Computed values

Q: What does DFT-r2SCAN give for yttrium copper phosphide (YCu₃P₂) in No. 12?
A: The imaginary dielectric function ε2 (interband only) at 0.5 eV is 11, the imaginary dielectric function ε2 (interband only) at 0.75 eV is 13, the imaginary dielectric function ε2 (interband only) at 1 eV is 15, the imaginary dielectric function ε2 (interband only) at 1.25 eV is 17, the imaginary dielectric function ε2 (interband only) at 1.5 eV is 19 and the imaginary dielectric function ε2 (interband only) at 2 eV is 18.

Task: estimate the DFT-r2SCAN result for TiPt2Zn2Ga in Pmc21.
Answer: imaginary dielectric function ε2 (interband only) at 3 eV 18 and imaginary dielectric function ε2 (interband only) at 5 eV 11

Task: estimate the DFT-r2SCAN result for LaAg₆Ga₂ intermetallic in No. 123.
Answer: imaginary dielectric function ε2 (interband only) at 3 eV 5.6 and imaginary dielectric function ε2 (interband only) at 5 eV 6.2

Q: What does DFT-r2SCAN give for PdCuZnAl intermetallic in No. 99?
A: The imaginary dielectric function ε2 (interband only) at 3 eV is 9.3 and the imaginary dielectric function ε2 (interband only) at 5 eV is 6.4.

Q: What does DFT-r2SCAN give for nickel chromium sulfide (NiCr₂S₄) in No. 227?
A: The imaginary dielectric function ε2 (interband only) at 3 eV is 7.6 and the imaginary dielectric function ε2 (interband only) at 5 eV is 5.8.

Task: estimate the DFT-r2SCAN result for Ca₃Sn intermetallic in No. 194.
Answer: imaginary dielectric function ε2 (interband only) at 0.5 eV 14, imaginary dielectric function ε2 (interband only) at 0.75 eV 11, imaginary dielectric function ε2 (interband only) at 1 eV 8.8, imaginary dielectric function ε2 (interband only) at 1.25 eV 12, imaginary dielectric function ε2 (interband only) at 1.5 eV 18 and imaginary dielectric function ε2 (interband only) at 2 eV 19

Q: What does DFT-r2SCAN give for Ca₂YAgAu₂In₃ in No. 38?
A: The imaginary dielectric function ε2 (interband only) at 3 eV is 13 and the imaginary dielectric function ε2 (interband only) at 5 eV is 4.4.

Q: What does DFT-r2SCAN give for Ce2OsN3 in Immm?
A: The imaginary dielectric function ε2 (interband only) at 0.5 eV is 37, the imaginary dielectric function ε2 (interband only) at 0.75 eV is 18, the imaginary dielectric function ε2 (interband only) at 1 eV is 19, the imaginary dielectric function ε2 (interband only) at 1.25 eV is 27, the imaginary dielectric function ε2 (interband only) at 1.5 eV is 31 and the imaginary dielectric function ε2 (interband only) at 2 eV is 12.

Q: What does DFT-r2SCAN give for Heusler TbPd₂Sn?
A: The imaginary dielectric function ε2 (interband only) at 0.5 eV is 46, the imaginary dielectric function ε2 (interband only) at 0.75 eV is 38, the imaginary dielectric function ε2 (interband only) at 1 eV is 25, the imaginary dielectric function ε2 (interband only) at 1.25 eV is 31, the imaginary dielectric function ε2 (interband only) at 1.5 eV is 21 and the imaginary dielectric function ε2 (interband only) at 2 eV is 12.

Task: estimate the r2SCAN+rVV10 result for rubidium palladium gold oxide (Rb₅PdAuO₂) in No. 123.
Answer: imaginary dielectric function ε2 (interband only) at 3 eV 0.99 and imaginary dielectric function ε2 (interband only) at 5 eV 3.2

Q: What does DFT-r2SCAN give for BaAgGa₂Al intermetallic in No. 119?
A: The imaginary dielectric function ε2 (interband only) at 0.5 eV is 42, the imaginary dielectric function ε2 (interband only) at 0.75 eV is 33, the imaginary dielectric function ε2 (interband only) at 1 eV is 18, the imaginary dielectric function ε2 (interband only) at 1.25 eV is 14, the imaginary dielectric function ε2 (interband only) at 1.5 eV is 15 and the imaginary dielectric function ε2 (interband only) at 2 eV is 22.

Q: What does DFT-r2SCAN give for Ta2Ni5 in Ibam?
A: The imaginary dielectric function ε2 (interband only) at 0.5 eV is 64, the imaginary dielectric function ε2 (interband only) at 0.75 eV is 48, the imaginary dielectric function ε2 (interband only) at 1 eV is 49, the imaginary dielectric function ε2 (interband only) at 1.25 eV is 43, the imaginary dielectric function ε2 (interband only) at 1.5 eV is 37 and the imaginary dielectric function ε2 (interband only) at 2 eV is 32.

Q: What does DFT-r2SCAN give for ZrIr₂ intermetallic in No. 227?
A: The imaginary dielectric function ε2 (interband only) at 3 eV is 16 and the imaginary dielectric function ε2 (interband only) at 5 eV is 9.8.

Task: estimate the r2SCAN+rVV10 result for WMoTeSeS₂ in No. 156.
Answer: imaginary dielectric function ε2 (interband only) at 0.5 eV 0.04, imaginary dielectric function ε2 (interband only) at 0.75 eV 0.10, imaginary dielectric function ε2 (interband only) at 1 eV 1.2, imaginary dielectric function ε2 (interband only) at 1.25 eV 2.0, imaginary dielectric function ε2 (interband only) at 1.5 eV 3.9 and imaginary dielectric function ε2 (interband only) at 2 eV 8.3

Task: estimate the DFT-r2SCAN result for tantalum aluminum carbide (Ta₂Al₄C₅) in No. 166.
Answer: imaginary dielectric function ε2 (interband only) at 0.5 eV 28, imaginary dielectric function ε2 (interband only) at 0.75 eV 14, imaginary dielectric function ε2 (interband only) at 1 eV 8.2, imaginary dielectric function ε2 (interband only) at 1.25 eV 3.9, imaginary dielectric function ε2 (interband only) at 1.5 eV 2.9 and imaginary dielectric function ε2 (interband only) at 2 eV 5.1

Task: estimate the DFT-r2SCAN result for Rh6IrPd in P4/mmm.
Answer: imaginary dielectric function ε2 (interband only) at 3 eV 16 and imaginary dielectric function ε2 (interband only) at 5 eV 4.1